tetragonal AgAl$_3$ (P4/mmm), biaxially strained by -2% in the (001) plane / DFT (PBE) (remark: without LO-TO splitting) / highest zone-center phonon: 301 cm⁻¹
Co2SiGe (P4/mmm) / DFT-LDA / density of states within about 0.2 eV of the Fermi level: 0.961 states/eV per atom / mean Fermi velocity: 2.829 10⁵ m/s / spin polarisation near the Fermi level: -35.79 % / largest spin moment on one atom: 0.350 μB
orthorhombic HfWSi$_4$ (Amm2) / DFT (PBE) / density of states within about 0.2 eV of the Fermi level: 0.460 states/eV per atom
hexagonal InGaAlAs$_3$ (P6$_3$mc) / HSE06 hybrid DFT / computed band gap: 0.97 eV